[DFT (r2SCAN)] ScZr₂Sb₂ in #127: stiffness coefficient c11 = 157 GPa, stiffness coefficient c12 = 74.9 GPa, stiffness coefficient c13 = 66.4 GPa, stiffness coefficient c33 = 172 GPa, stiffness coefficient c44 = 77.4 GPa, stiffness coefficient c66 = 63.1 GPa
[DFT (r2SCAN)] Mg2Ni3P in P63/mmc: stiffness coefficient c11 = 255 GPa, stiffness coefficient c12 = 77.6 GPa, stiffness coefficient c13 = 74.4 GPa, stiffness coefficient c33 = 314 GPa, stiffness coefficient c44 = 73.3 GPa
[DFT (r2SCAN)] Sr2V2O7 in C2/m: stiffness coefficient c44 = 35.4 GPa, stiffness coefficient c55 = 41.7 GPa, stiffness coefficient c66 = 22.2 GPa, stiffness coefficient c15 = -14.7 GPa, stiffness coefficient c25 = 23.4 GPa, stiffness coefficient c35 = 5.8 GPa
[DFT (r2SCAN)] aragonite CaCO3 in Pnma: stiffness coefficient c11 = 110 GPa, stiffness coefficient c12 = 31.6 GPa, stiffness coefficient c13 = 51.1 GPa, stiffness coefficient c22 = 189 GPa, stiffness coefficient c23 = 65.1 GPa, stiffness coefficient c33 = 120 GPa
[r2SCAN+rVV10] C10H7Br3N2O in P-1: stiffness coefficient c45 = -0.9 GPa, stiffness coefficient c46 = -1.3 GPa, stiffness coefficient c56 = 1.3 GPa
[DFT (r2SCAN)] rhodium(III) phosphate (RhPO₄) in #74: stiffness coefficient c44 = 41.6 GPa, stiffness coefficient c55 = 73.0 GPa, stiffness coefficient c66 = 56.4 GPa
[r2SCAN+rVV10] Sr₅CaTe₆ in #12: stiffness coefficient c46 = 10.6 GPa
[r2SCAN+rVV10] Cs3Al2P3 in P21/m: stiffness coefficient c11 = 51.0 GPa, stiffness coefficient c12 = 13.1 GPa, stiffness coefficient c13 = 19.2 GPa, stiffness coefficient c22 = 62.0 GPa, stiffness coefficient c23 = 6.9 GPa, stiffness coefficient c33 = 57.9 GPa